DFT results

At the r2SCAN level, IrFeHf2 (space group No. 225) shows an a of 6.430 angstrom.
According to r2SCAN, the V_Bi (q = 0) defect in Bi3GaAg3S8 (space group No. 166) (30-atom simulation cell) has a density of states N(E) averaged over approximately EF ± 0.4 eV of 0.473 states/eV per atom.
At the MACE-MPA-0 (machine-learned potential) level, the Fe_In defect (next to 4 Sb) in ordered InP0.4As0.2Sb0.4 (space group No. 22) (1-in-15 replacement) shows an energy of substitution of 1.28 eV.
According to HSE06, a neutral Al vacancy in Ga6Al2As7Sb (space group Pmm2) (32-atom cell) has a calculated HOMO-LUMO energy gap ΔEHL of 0.000 eV.
According to HSE06, the V_Pt (q = 0) defect (site 2 of 4) in Pd2Pt9Sb (space group No. 123) (24-atom simulation cell) has a density of states N(E) averaged over approximately EF ± 0.4 eV of 0.779 states/eV per atom.
According to r2SCAN, Zn8Co (space group No. 189) has an a of 7.325 angstrom, a lattice constant c of 2.645 angstrom, a density of 7.862 g/cc, a mean distance to the closest neighbouring atom of 2.572 angstrom and an average nearest-neighbor distance around Zn (CN = 11) of 2.684 angstrom.
At the HISS level, the Ge_As defect in ordered Hf0.5Ti0.5As0.5P0.5 (space group No. 164) (1-in-8 replacement) shows a density of states N(E) averaged over approximately EF ± 0.4 eV of 0.248 states/eV per atom.
At the r2SCAN level, Cu5Ni6Ta(001) (space group No. 10) (12.2 Å thin film) shows a surface formation energy of 1.84 J/m^2.
At the HSE06 level, In4AlBP4As2 (space group P1) shows an energy relative to the composition-weighted average of In2BP2As and In2AlP2As in their Cm forms of 3.392 meV atom⁻¹.
According to mTASK, ordered Cd0.25Hg0.25Zn0.5Se (space group No. 6) has a calculated energy gap of 1.68 eV.
According to rev-vdW-DF2, the Ca_Mg defect in ordered SrMg0.5Zn0.5 (space group No. 160) (1-in-7 replacement) has a density of states N(E) averaged over approximately EF ± 0.4 eV of 0.945 states/eV per atom.
At the r2SCAN level, Sn2Mg (space group No. 155) (remark: doubtful) shows a density of states N(E) averaged over approximately EF ± 0.4 eV of 0.414 states/eV per atom.
According to r2SCAN, the V_Y (q = 0) defect (next to 1 P, 2 Sb and 3 Te) in Y8Sb3PTe4 (space group No. 166) (32-atom simulation cell) has a density of states N(E) averaged over approximately EF ± 0.4 eV of 0.319 states/eV per atom.
At the HSE06 level, Hg2CdTe3(100) (space group No. 119) (9.2 Å thin film) shows a calculated minimum direct band gap of 1.477 eV.
According to vdW-DF-cx, Al4PtCa(110) (space group No. 63) (12.1 Å thin film) (remark: doubtful: it includes the strain energy of another functional's geometry) has a surface formation energy of 1.47 J/m^2.
At the r2SCAN level, the V_Ga (q = 0) defect (site 1 of 3) in Al2Ga5PAs6 (space group No. 119) (28-atom supercell, referenced to the pure elements) shows a defect formation enthalpy ΔHf of 3.94 eV.